Task: estimate the the RPA on the bulk modulus (on r2SCAN's orbitals) result for Co2Ti5B12 (space group Immm).
Answer: bulk modulus by the RPA 257 GPa

Q: What does DFT-HSE06 give for Na2Si (space group P3121)?
A: The calculated band gap is 0.0 eV.

Task: estimate the optB86b-vdW result for K3Cu5Te4 (space group P-3m1).
Answer: volume 28 Å³/atom

Task: estimate the r2SCAN+rVV10 result for Sc2BeC2 (space group I4/mmm).
Answer: density 3.24 g/cm³, energy above competing phases 76 meV/atom, cohesive energy 6.06 eV/atom and states at Fermi level 0.31 per eV per atom

Q: What does DFT-HSE06 give for FeCuO2 (space group I41/a)?
A: The calculated least direct gap is 2.66 eV, the density is 4.24 g/cm³ and the energy above competing phases is 55 meV/atom.
As measured, FeCuO2 (delafossite, R-3m) has a density of 5.41 g/cm³.

Task: estimate the r2SCAN+rVV10 result for SnZn2SiN4 (space group Pna21).
Answer: calculated band gap 1.9 eV

Q: What does the RPA on formation and cohesion (on r2SCAN's orbitals) give for VTi2CN2 (space group Immm) (remark: from hcp Ti)?
A: The formation energy by the RPA is -1.30 eV per atom.

Task: estimate the DFT-r2SCAN result for PdMn2Cr (space group Pmma).
Answer: formation energy -0.2 eV/atom

Task: estimate the DFT-r2SCAN result for MgB2C2 (space group Cmce).
Answer: density 2.44 g/cm³, energy above competing phases -117 meV/atom and cohesive energy 6.09 eV/atom

Task: estimate the DFT-PBEsol result for Al3Zn5Cu2Ni8Ta2 (space group R3m).
Answer: bulk modulus 173 GPa

Q: What does DFT-r2SCAN give for CdMgSi (space group P2/m)?
A: The formation energy is 0.0 eV/atom.

Q: What does r2SCAN+U+rVV10 give for MnHg2F6 (space group P21/c)?
A: The largest atomic moment is 4.18 μB, the magnetisation is 0.00 T and the lead of parallel spins over the best other order is -10 meV per magnetic atom.